Computed values

## NH$_{4}$VO$_{2}$(SO$_{4}$)·3H$_{2}$O in P2$_{1}$, No. 4
r2SCAN+rVV10 results
quadrupole coupling size (V): 9.28 MHz
highest NQR line (V): 1.83 MHz
field gradient Vzz (S): -3.10 ×10²¹ V/m²
field gradient's asymmetry (S): 0.20
quadrupole coupling size (S): 5.20 MHz
highest NQR line (S): 2.62 MHz

## NpCs$_{2}$Br$_{4}$Cl$_{2}$ in C2/m, No. 12
r2SCAN+U results
quadrupole coupling size (Br): 83.0 MHz
highest NQR line (Br): 42.1 MHz
field gradient Vzz (Cl): 4.67 ×10²¹ V/m²
field gradient's asymmetry (Cl): 0.32
quadrupole coupling size (Cl): 9.22 MHz
highest NQR line (Cl): 4.69 MHz

## Pt$_{4}$TiCa$_{2}$Ge$_{3}$ in P$\bar{4}$m2, No. 115
DFT (r2SCAN) results
quadrupole coupling size (Ti): 4.71 MHz
highest NQR line (Ti): 1.01 MHz

## IrSr$_{2}$Rb$_{2}$O$_{6}$ in C2/m, No. 12
DFT (r2SCAN) results
quadrupole coupling size (Sr): 65.0 MHz
highest NQR line (Sr): 10.7 MHz

## Ca$_{2}$B$_{2}$O$_{5}$ in P$\bar{1}$, No. 2
DFT (r2SCAN) results
quadrupole coupling size (B): 2.43 MHz
highest NQR line (B): 1.34 MHz

## Cs2LiPS4 in Fddd
r2SCAN+rVV10 results
quadrupole coupling size (Li): 0.011 MHz
highest NQR line (Li): 0.005 MHz
field gradient Vzz (P): 0.116 ×10²¹ V/m²
field gradient's asymmetry (P): 0.65
field gradient Vzz (S): 18.9 ×10²¹ V/m²
field gradient's asymmetry (S): 0.03

## LiRbB$_{2}$Br$_{8}$ in R$\bar{3}$, No. 148
r2SCAN+rVV10 results
quadrupole coupling size (Li): 0.0075 MHz
highest NQR line (Li): 0.0038 MHz
field gradient Vzz (B): -0.141 ×10²¹ V/m²
field gradient's asymmetry (B): 0.00
quadrupole coupling size (B): 0.138 MHz
highest NQR line (B): 0.069 MHz

## NpPtBaO$_{6}$ in P312, No. 149
DFT (r2SCAN) results
quadrupole coupling size (O): 6.66 MHz
highest NQR line (O): 1.94 MHz